{"compound": "KNaMgSnSe4", "space_group": "P2/c", "method": "r²SCAN+rVV10", "net spin moment [μ_B/atom]": 0.00}
{"compound": "SmZnAsO", "space_group": "R-3m", "method": "hybrid DFT (HSE06)", "remark": "4f moments left out", "net spin moment [μ_B/atom]": 0.00}
{"compound": "GeSi2N4", "space_group": "P2_1/m", "method": "DFT (r2SCAN)", "net spin moment [μ_B/atom]": 0.00}
{"compound": "RbCu2VS4", "space_group": "Ama2", "method": "DFT (r2SCAN)", "net spin moment [μ_B/atom]": 0.00}
{"compound": "Co2Ni3Te", "space_group": "P6_3/m", "method": "DFT (r2SCAN)", "net spin moment [μ_B/atom]": 0.89}
{"compound": "VO2Br", "space_group": "P21/m", "method": "r²SCAN+rVV10", "net spin moment [μ_B/atom]": 0.00}
{"compound": "Lu7GeNb7WO32", "space_group": "P1", "method": "r²SCANh", "net spin moment [μ_B/atom]": 0.00}
{"compound": "YInSe3", "space_group": "Cmc21", "method": "r²SCAN+rVV10", "net spin moment [μ_B/atom]": 0.00}